Calculations on orthorhombic Lu2ZrO5 (space group Cmcm, no. 63) with r²SCAN yield a maximum over directions of the r2SCAN lattice thermal conductivity (LTC) at 300 K of 13.74 W/mK. With r²SCAN, we obtain for a (10-12) slab of hexagonal LiCuGe (space group P-6m2, no. 187) a surface energy γ of 0.7 J/m². With G₀W₀@r²SCAN (with r²SCAN's spin-orbit coupling added), we obtain for orthorhombic CaSnN2 (space group Pna2_1, no. 33) a calculated lowest direct energy gap at the G0W0 level including spin–orbit interaction of 2.68 eV and a calculated Eg,dir − Eg (G0W0+SOC) of 0.00 eV. Calculations on a (11-20) slab of rhombohedral ZnBe3Se4 (space group R3m, no. 160) with r²SCAN yield a surface energy γ of 0.4 J/m².